Simulation summary

crystal, case, theory, remark, result
reaction of adsorbed Al(CH3)2 with adsorbed MoO2Br2 to form adsorbed Al(CH3)2Br and MoO2Br on Mo(110), -, harmonic transition-state theory on optB88-vdW//rev-vdW-DF2, "the same calculation in rev-vdW-DF2 missed its lab check on barriers; only an estimate, as no saddle converged; a reactant or product has no intact minimum", "log10 of the forward rate coefficient in s⁻¹ per surface site at 200 °C, for unit coverages of the reactants 8.8; log10 of the forward rate coefficient in s⁻¹ per surface site at 300 °C, for unit coverages of the reactants 9.4; log10 of the forward rate coefficient in s⁻¹ per surface site at 400 °C, for unit coverages of the reactants 9.8"
elementary step CH2C(O)CHC(CH2)O* + O* → CH2C(O)CHC(CH)O* + OH* on Ru(0001), -, harmonic transition-state theory on r²SCAN+rVV10//rev-vdW-DF2, the same calculation in rev-vdW-DF2 missed its lab check on barriers, "log10 of the forward rate coefficient in s⁻¹ per surface site at 200 °C, for unit coverages of the reactants -8.2; log10 of the forward rate coefficient in s⁻¹ per surface site at 300 °C, for unit coverages of the reactants -4.5; log10 of the forward rate coefficient in s⁻¹ per surface site at 400 °C, for unit coverages of the reactants -1.8; base-10 logarithm of the per-site reverse rate constant in s⁻¹ at 300 °C and unit coverages 5.1"
RhCl(PF3)(a) → RhCl(a) + PF3(a) on iodine-precovered rhodium (111) at 4.0 I nm⁻², 1.01 nm² of surface per periodic cell, harmonic transition-state theory on optB88-vdW//rev-vdW-DF2, "the same calculation in rev-vdW-DF2 missed its lab check on clean surfaces' barriers; the barrier may be too high, as the path starts above the reactants' lowest state", "log10(k_1/s⁻¹), forward step, T = 200 °C 0.2; log10(k_1/s⁻¹), forward step, T = 300 °C 2.3; log10(k_1/s⁻¹), forward step, T = 400 °C 3.7; base-10 logarithm of the per-site reverse rate constant in s⁻¹ at 300 °C and unit coverages 1.2"
breakdown of CHCNCH already adsorbed on iridium (111) into CHNC* and CH*, -, harmonic transition-state theory on r²SCAN+rVV10//rev-vdW-DF2, the same calculation in rev-vdW-DF2 missed its lab check on barriers, "log10(k_1/s⁻¹), forward step, T = 200 °C 0.8; log10(k_1/s⁻¹), forward step, T = 300 °C 2.9; log10(k_1/s⁻¹), forward step, T = 400 °C 4.5; base-10 logarithm of the per-site reverse rate constant in s⁻¹ at 300 °C and unit coverages 1.8"